Simulation summary

DD-PBE0 on HSE06 geometries gives an Os dopant on a Zr site (OsZr) in monoclinic zirconium(IV) oxide (charge 0, spin 1, about C1 symmetry, nucleus: Zr with 7 O at 2.06 to 2.33 Å, 3.36 Å from the atom with the most spin) (remark: hardly checked against measurements for such a metal; the isotropic part is numerically unsure by about 3 MHz; the isotropic part lacks core polarization) a ⁹¹Zr isotropic hyperfine coupling constant of -8.79 MHz.